{"compound": "triclinic NaLi₂H₃I₂ClBr₃", "space_group": "P1, triclinic", "method": "PET-OMat-S+D3(BJ) (machine-learned potential)", "remark": "doubtful: the cell and its end members may not have kept one structure", "formation energy referenced to the Cm phases of Li₃H₃I₂ClBr₃ and Na₃H₃I₂ClBr₃ [meV/atom]": 0.376}